DFT results

- BaSrHf2O6 in I-42m, tetragonal, (110)-plane biaxial strain: -1%: DFT-PBE cell volume per atom 14.3 Å³ per atom
- Ga2NP in P-6m2, hexagonal: rev-vdW-DF2 cell volume per atom 20.3 Å³ per atom
- Ga2AlN3 in P3m1: PW91 cell volume per atom 11.5 Å³ per atom
- SeS2 in C2: PBE+D3(BJ) cell volume per atom 23.7 Å³ per atom